{"formula": "zinc-blende CdTe", "sg": "F-43m", "case": "Ag on Cd's site next to interstitial H, charge 0, C3v symmetry", "xc": "PBEsol at r²SCAN's lattice", "defect bond length d_H-Te from a single-k-point calculation in the 64-site supercell [Å]": 1.739}